[vdW-DF-cx] SrCaZn2O4 in Pmn2_1, no. 31 (remark: doubtful: it includes the strain energy of another functional's geometry): energy of mixing from SrZnO2 and CaZnO2 in the Pnma structure = 14.93 meV/atom
[vdW-DF-cx] SrCa3Zn4O8 in Pm (remark: doubtful: it includes the strain energy of another functional's geometry): energy of mixing from SrZnO2 and CaZnO2 in the Pnma structure = 11.76 meV/atom